When VGeO4 in I41md is calculated with MACE-MPA-0 (machine-learned potential), the elastic constant C44 is 101.1 GPa, the maximum phonon frequency at Γ (simulation cell) is 745.4 cm-1, the νH is 0.286, the polycrystalline longitudinal sound velocity is 8.050 km/s, the S-wave velocity of the polycrystalline material is 4.407 km/s and the elastic-constant Debye temperature TD is 676.7 K.

When Hf2Ni3CuAl2 in P3m1 is calculated with PET-OMat-S (machine-learned potential), the elastic constant C44 is 59.32 GPa, the νH is 0.306, the polycrystalline longitudinal sound velocity is 5.002 km/s, the S-wave velocity of the polycrystalline material is 2.642 km/s and the elastic-constant Debye temperature TD is 359.8 K.

We ran PET-MAD-S 1.6 (machine-learned potential) on AlZnPdRh in P4mm and found that its elastic constant C44 is 96.88 GPa, its νH is 0.298, its polycrystalline longitudinal sound velocity is 5.219 km/s, its S-wave velocity of the polycrystalline material is 2.797 km/s and its elastic-constant Debye temperature TD is 389.0 K.

We ran PET-MAD-S 1.6 (machine-learned potential) on Pd6AuSn in P-6m2 and found that its elastic constant C44 is 37.12 GPa, its maximum phonon frequency at Γ (simulation cell) is 201.0 cm-1, its νH is 0.367, its polycrystalline longitudinal sound velocity is 4.182 km/s, its S-wave velocity of the polycrystalline material is 1.918 km/s and its elastic-constant Debye temperature TD is 256.0 K.

When Al2Ga2BAs5 in R3m is calculated with PET-OMat-S (machine-learned potential), the elastic constant C44 is 38.25 GPa, the νH is 0.248, the theoretical Vickers hardness (Hv, empirical model) is 6.393 GPa, the polycrystalline longitudinal sound velocity is 5.344 km/s, the S-wave velocity of the polycrystalline material is 3.094 km/s and the elastic-constant Debye temperature TD is 366.4 K.

We ran MACE-MPA-0 (machine-learned potential) on SnInY in P3m1 and found that its elastic constant C44 is 36.20 GPa, its νH is 0.300, its polycrystalline longitudinal sound velocity is 3.733 km/s, its S-wave velocity of the polycrystalline material is 1.996 km/s and its elastic-constant Debye temperature TD is 220.2 K.

We ran PBEsol on HgGe2S2 in R-3m and found that its elastic constant C44 is 4.47 GPa and its νH is 0.285.

When MnFePtNi3 in P4mm is calculated with MACE-MPA-0 (machine-learned potential), the elastic constant C44 is 111.2 GPa, the νH is 0.308, the polycrystalline longitudinal sound velocity is 5.026 km/s, the S-wave velocity of the polycrystalline material is 2.645 km/s and the elastic-constant Debye temperature TD is 380.0 K.

We ran SevenNet-l3i5 (machine-learned potential) on FeCo2Pt5Ni2 in P4/mmm and found that its elastic constant C44 is 130.3 GPa, its νH is 0.325, its polycrystalline longitudinal sound velocity is 4.941 km/s, its S-wave velocity of the polycrystalline material is 2.518 km/s and its elastic-constant Debye temperature TD is 355.6 K.

When Ta3NbMo2 in P4/mmm is calculated with PET-OMat-S (machine-learned potential), the elastic constant C44 is 36.78 GPa, the νH is 0.393, the polycrystalline longitudinal sound velocity is 4.500 km/s, the S-wave velocity of the polycrystalline material is 1.889 km/s and the elastic-constant Debye temperature TD is 245.9 K.

We ran GFN1-xTB (tight binding) on ordered In0.2Ga0.4Al0.4P in I-4m2 and found that its elastic constant C44 is 46.06 GPa, its νH is 0.286 and its theoretical Vickers hardness (Hv, empirical model) is 5.381 GPa.

When Pt3CoFe4 in I4/mmm is calculated with PET-OMat-S (machine-learned potential), the elastic constant C44 is 99.65 GPa, the νH is 0.327, the polycrystalline longitudinal sound velocity is 4.535 km/s, the S-wave velocity of the polycrystalline material is 2.298 km/s and the elastic-constant Debye temperature TD is 323.0 K.

We ran PET-OMAD-S (machine-learned potential) on Sc2AgGa in P4/mmm and found that its elastic constant C44 is 58.65 GPa, its νH is 0.320, its polycrystalline longitudinal sound velocity is 4.634 km/s, its S-wave velocity of the polycrystalline material is 2.385 km/s and its elastic-constant Debye temperature TD is 299.1 K.

When NiLuLiGe in F-43m is calculated with PBEsol, the elastic constant C44 is 69.44 GPa, the νH is 0.258, the polycrystalline longitudinal sound velocity is 4.553 km/s, the S-wave velocity of the polycrystalline material is 2.600 km/s and the elastic-constant Debye temperature TD is 353.2 K.

When AuYO in P4/nmm is calculated with PBEsol, the elastic constant C44 is 17.85 GPa, the νH is 0.350, the polycrystalline longitudinal sound velocity is 3.839 km/s, the S-wave velocity of the polycrystalline material is 1.843 km/s and the elastic-constant Debye temperature TD is 238.5 K.

We ran PET-OMat-S (machine-learned potential) on ordered V2Ge0.5Si0.5N in P-6m2 and found that its elastic constant C44 is 128.0 GPa, its νH is 0.280, its polycrystalline longitudinal sound velocity is 7.291 km/s, its S-wave velocity of the polycrystalline material is 4.027 km/s and its elastic-constant Debye temperature TD is 591.5 K.

When InNiRh2B in P4/mmm is calculated with r²SCAN, the elastic constant C44 is 64.95 GPa, the νH is 0.310, the polycrystalline longitudinal sound velocity is 5.723 km/s, the S-wave velocity of the polycrystalline material is 3.003 km/s and the elastic-constant Debye temperature TD is 424.0 K.

We ran r²SCAN on Ga2SiSe in I-42d and found that its elastic constant C44 is 47.63 GPa, its νH is 0.252, its polycrystalline longitudinal sound velocity is 5.111 km/s, its S-wave velocity of the polycrystalline material is 2.942 km/s, its elastic-constant Debye temperature TD is 341.2 K and its harmonic mean of the directional hole effective masses is 0.203 m_0.

When W3BaSe3 in P6_3/m is calculated with PET-MAD-S 1.6 (machine-learned potential), the elastic constant C44 is 34.81 GPa, the maximum phonon frequency at Γ (simulation cell) is 224.0 cm-1, the νH is 0.268, the polycrystalline longitudinal sound velocity is 3.115 km/s, the S-wave velocity of the polycrystalline material is 1.753 km/s and the elastic-constant Debye temperature TD is 204.7 K.

When TlAsTe2 in R-3m is calculated with r²SCAN, the elastic constant C44 is 28.93 GPa, the νH is 0.248, the polycrystalline longitudinal sound velocity is 3.036 km/s, the S-wave velocity of the polycrystalline material is 1.756 km/s and the elastic-constant Debye temperature TD is 184.9 K.

When Mn3Nb2Si in P6_3/mmc is calculated with PET-OMat-S (machine-learned potential), the elastic constant C44 is 86.16 GPa, the maximum phonon frequency at Γ (simulation cell) is 414.8 cm-1, the νH is 0.288, the polycrystalline longitudinal sound velocity is 6.101 km/s, the S-wave velocity of the polycrystalline material is 3.326 km/s and the elastic-constant Debye temperature TD is 465.1 K.

We ran MACE-MPA-0 (machine-learned potential) on Ta2AlO6 in P42/mnm and found that its elastic constant C44 is 111.3 GPa, its νH is 0.298, its polycrystalline longitudinal sound velocity is 6.838 km/s, its S-wave velocity of the polycrystalline material is 3.667 km/s and its elastic-constant Debye temperature TD is 549.0 K.

We ran EAM (force field) on AlPd2Pt in I4/mcm (remark: doubtful) and found that its elastic constant C44 is 73.22 GPa, its νH is 0.376, its polycrystalline longitudinal sound velocity is 4.754 km/s, its S-wave velocity of the polycrystalline material is 2.118 km/s and its elastic-constant Debye temperature TD is 289.1 K.

We ran EAM (force field) on CuCo4 in P-6m2 and found that its elastic constant C44 is 58.62 GPa and its νH is 0.330.